First-principles data

Task: estimate the LDA (VWN) result for AlBaCaO<sub>6</sub>Ru in F-43m (remark: not the ground state; doubtful: it includes the strain energy of another functional's geometry).
Answer: energy of mixing from Ba2RuAlO6 and Ca2RuAlO6 in the Fm-3m structure 23.67 meV/atom